Calculated properties

monoclinic HfO₂, Sn_Hf–Ti_Hf complex, charge +1, spin 1/2, about C1 symmetry, nucleus: Ti with 7 O at 1.89 to 2.24 Å, part of the defect, 2.06 Å from the atom with the most spin by hybrid DFT (HSE06) → net spin on the atom (in its Voronoi cell) -0.035 electrons, net s spin on the atom (in its PAW sphere) -0.002 electrons, net p spin on the atom (in its PAW sphere) -0.003 electrons, net d spin on the atom (in its PAW sphere) -0.034 electrons